{"formula": "hexagonal TaW2MoS8", "sg": "P-6m2, #187", "case": "Te_S defect (site 4 of 4), 1-in-24 replacement", "xc": "vdW-DF2", "density of electronic states g(E) within roughly 0.4 eV on either side of the Fermi level [states/eV per atom]": 0.189}
{"formula": "trigonal ZrHf3Al2N2", "sg": "P3m1, #156", "case": "Ga_Al defect (next to 6 Al and 6 Hf), 25% Ga doping", "xc": "MS2", "density of electronic states g(E) within roughly 0.4 eV on either side of the Fermi level [states/eV per atom]": 0.327}